Q: What does HSE06 give for the Cs-Na-Bi compound Cs3Na3Bi2 in P3m1, trigonal?
A: The calculated least direct gap is 0.31 eV and the calculated band gap with spin-orbit coupling is 0.00 eV.

Task: estimate the r²SCAN result for Zr4RhPd in Cmmm.
Answer: permittivity at 633 nm (ε1) -6.4 and permittivity at 633 nm (ε2) 28

Task: estimate the r²SCAN result for the Ni-Pt-Al compound Ni3Pt4Al2 in C2/m, monoclinic.
Answer: mean Bader basin volume (Ni) 11.0 Å³, mean Bader basin volume (Pt) 19.2 Å³ and mean Bader basin volume (Al) 4.9 Å³

Task: estimate the r²SCAN result for the Hf-Ru-Cu compound Hf5Ru4Cu in P4/mmm, tetragonal.
Answer: reflectance (450 nm) 45 %, reflectance (550 nm) 50 %, reflectance (633 nm) 52 % and reflectance (650 nm) 52 %

Q: What does r²SCAN give for SrPdGe (strontium palladium germanide) in P2_13, cubic?
A: The interband ε2 (0.5 eV) is 40, the interband ε2 (0.75 eV) is 41, the interband ε2 (1 eV) is 31, the interband ε2 (1.25 eV) is 22, the interband ε2 (1.5 eV) is 16 and the interband ε2 (2 eV) is 16.

Q: What does r²SCAN give for Ti6NS2 in C2/m, monoclinic (remark: metallic, and in good metals electrons carry most of the heat)?
A: The bulk over shear modulus is 1.92, the longitudinal sound speed is 7.53 km/s, the transverse sound speed is 4.18 km/s, the mean sound speed is 4.65 km/s, the Debye temperature is 581 K and the minimum lattice thermal conductivity is 1.6 W/(m K).

Q: What does r2SCAN+U+rVV10 shifted to the HSE06 gap give for RbYNiCl6 (rubidium yttrium nickel chloride) in P312, trigonal?
A: The refractive index at 589 nm (across c) is 1.71 and the refractive index at 589 nm (along c) is 1.68.

Q: What does r²SCAN give for the La-Ru-Sn compound LaRuSn in Pnma, orthorhombic?
A: The unscreened plasma energy of free electrons is 3.27 eV, the least unscreened plasma energy over polarisations is 2.82 eV, the lowest plasmon is 13.36 eV, the sunlight absorbed by an opaque piece is 49 %, the daylight through a 10 nm film is 30 % and the width of hyperbolic range is 0.00 eV.

Q: What does r²SCAN give for Li2OsO4 (lithium osmium oxide) in P-1, triclinic?
A: The volume is 10.5 Å³/atom.

Q: What does r2SCAN+rVV10 give for Ba2CuAgP2 (barium copper silver phosphide) in P-6m2, hexagonal?
A: The interband ε2 (0.5 eV) is 0.02, the interband ε2 (0.75 eV) is 0.03, the interband ε2 (1 eV) is 0.45, the interband ε2 (1.25 eV) is 1.5, the interband ε2 (1.5 eV) is 3.1 and the interband ε2 (2 eV) is 13.

Q: What does r²SCAN give for the Ho-Ag-Pb compound HoAgPb in P6_3mc, hexagonal?
A: The states at Fermi level with spin-orbit coupling is 0.12 per eV per atom.

Q: What does r2SCAN shifted to the HSE06 gap give for TbYCu2O4 (terbium yttrium copper oxide) in P-3m1, trigonal?
A: The refractive index at 589 nm (across c) is 2.20 and the refractive index at 589 nm (along c) is 2.02.